PBEsol+DMFT gives TiVMn$_2$S$_8$ (space group P$\bar{1}$) (P$\bar{1}$ ordering, 33% unlike pairs) a computed VBM–CBM gap of 0.00 eV.
r²SCAN predicts that PtAgF6 (space group R-3) (at 8 GPa) has a computed VBM–CBM gap of 0.00 eV.
HISS predicts that HfZr$_2$VN$_4$ (space group Cm) ([100] axis strained uniaxially by +1.5%) has a computed VBM–CBM gap of 0.00 eV.
r2SCAN+rVV10 predicts that Ge2S2SeTe (space group Cm) has a computed VBM–CBM gap of 0.00 eV.